Calculated properties

| compound | symmetry | system | functional | remark | result |
|---|---|---|---|---|---|
| MnGaGe | P4/nmm, tetragonal | gold dopant on a gallium site (Au(Ga)), 1 in 8 | r2SCAN meta-GGA | - | density of states within about 0.4 eV of the Fermi energy 0.438 states/eV per atom; spin polarization around the Fermi energy 10.10 %; total magnetic moment per cell 19.12 μB; largest on-site spin moment 2.703 μB |
| Ba4Zn2AgAl | Pmm2, orthorhombic | - | DFT (PBEsol) | - | density of states within about 0.4 eV of the Fermi energy 0.878 states/eV per atom |
| Ca5Ir3O12 | P-62m, hexagonal | hafnium dopant on a calcium site (Hf(Ca)) (7-fold site), 1 in 10 | r2SCAN+rVV10 | doubtful: the average over energy may be far from the value at the Fermi level itself, and can even change the other way | density of states within about 0.4 eV of the Fermi energy 0.455 states/eV per atom |
| In3N2P | Cmc21 | Pb substituting for In (site 3 of 3), 1 in 12 | DFT-LDA | - | density of states within about 0.4 eV of the Fermi energy 0.119 states/eV per atom |
| rock-salt NbC | - | lanthanum dopant on a niobium site (La(Nb)), 1 in 27 | r2SCAN meta-GGA | - | density of states within about 0.4 eV of the Fermi energy 0.355 states/eV per atom |
| Nb4NiPdS8 | P-1 | - | HSE06 hybrid DFT | - | density of states within about 0.4 eV of the Fermi energy 0.396 states/eV per atom |
| Sc6Al2CO | Fm-3m, cubic | zinc dopant on an aluminum site (Zn(Al)), 1 in 8 | HSE06 hybrid DFT | - | density of states within about 0.4 eV of the Fermi energy 0.361 states/eV per atom |
| RhPdNi2Ge2 | P4mm, tetragonal | neutral vacant rhodium site (Va(Rh)), 24-atom cell | HSE06 hybrid DFT | - | density of states within about 0.4 eV of the Fermi energy 0.237 states/eV per atom |
| In6Ga2N5As3 | P3m1, trigonal | neutral oxygen interstitial (O(i)), 48-atom cell | DFT (PBEsol) | doubtful: the cells may differ in a second way, such as a distortion that only some of them made, so their differences needn't come from the stated change | density of states within about 0.4 eV of the Fermi energy 0.135 states/eV per atom |
| Sn3CuO4 | - | sheet | r2SCAN+D3(BJ) | - | density of states within about 0.4 eV of the Fermi energy 0.111 states/eV per atom |
| ZrTi4NbN6 | P3m1, trigonal | neutral zirconium-on-titanium antisite defect (Zr(Ti)) (site 1 of 4), 48-atom cell | r2SCAN meta-GGA | doubtful: the cells may differ in a second way, such as a distortion that only some of them made, so their differences needn't come from the stated change | density of states within about 0.4 eV of the Fermi energy 0.389 states/eV per atom |
| Mg2Ir5AlB2 | P4/mbm | - | DFT-LDA | - | density of states within about 0.4 eV of the Fermi energy 0.309 states/eV per atom |